{"compound": "CuSbS", "space_group": "Pmn2_1", "system": "in the CuSbSe lattice", "method": "r2SCAN+D3(BJ)", "DOS near EF (about ±0.2 eV) [states/eV per atom]": 0.344}
{"compound": "Nb2Hf2B3", "space_group": "C2/m", "system": "(001) in-plane biaxial strain of +2%", "method": "r²SCAN", "DOS near EF (about ±0.2 eV) [states/eV per atom]": 0.402, "average in-plane stress (tensile positive) [GPa]": 6.126}
{"compound": "TaHfSi", "space_group": "P-62m", "system": "in the HfMoSi lattice", "method": "GGA-PBEsol", "DOS near EF (about ±0.2 eV) [states/eV per atom]": 0.865}
{"compound": "L12 Co3V", "method": "LDA", "DOS near EF (about ±0.2 eV) [states/eV per atom]": 0.839, "average electron speed at the Fermi level [10⁵ m/s]": 2.878}
{"compound": "ordered InP0.2Sb0.8", "space_group": "Cmmm", "method": "r²SCAN", "DOS near EF (about ±0.2 eV) [states/eV per atom]": 0.447}
{"compound": "Hf3MgN4", "space_group": "Pm-3m", "method": "vdW-DF-cx", "DOS near EF (about ±0.2 eV) [states/eV per atom]": 0.155, "Hill-averaged shear modulus GH [GPa]": 182.4, "VRH-averaged elastic modulus E [GPa]": 440.8, "C11 [GPa]": 529.7, "C12 [GPa]": 113.2, "C44 [GPa]": 166.9}
{"compound": "Ga2CoIr", "space_group": "P4/mmm", "method": "GGA-PBEsol", "DOS near EF (about ±0.2 eV) [states/eV per atom]": 0.417, "average electron speed at the Fermi level [10⁵ m/s]": 3.653, "DOS spin polarization near EF [%]": 5.94, "largest single-site spin moment (m_max) [μ_B]": 0.270}
{"compound": "Fe3Al2Si", "space_group": "P-3m1", "system": "+1% biaxial strain in the (0001) plane", "method": "GGA-PBEsol", "DOS near EF (about ±0.2 eV) [states/eV per atom]": 0.914, "DOS spin polarization near EF [%]": -37.79, "largest single-site spin moment (m_max) [μ_B]": 0.393, "average in-plane stress (tensile positive) [GPa]": 4.676}